| Crystal | Case | Method | Remark | Arrhenius Ea for molecular desorption at 250 °C [eV] | log10 of the molecular desorption rate constant in s⁻¹ at 150 °C | log10 of the molecular desorption rate constant in s⁻¹ at 250 °C | log10 of the molecular desorption rate constant in s⁻¹ at 350 °C | log10 of the molecular desorption rate constant in s⁻¹ at 450 °C |
|---|---|---|---|---|---|---|---|---|
| amorphous Si3N4 with 4.3 NH2 and 4.3 NH per nm² | tris(acetylacetonato)ruthenium adsorbed, 2.33 nm² cell | transition-state theory on HSE06-D3(BJ)//r2SCAN+rVV10 | not checked against measurements; one patch of a glass that a learned potential made; the slab has a lower form | 1.21 | 5.9 | 8.7 | 10.5 | 11.9 |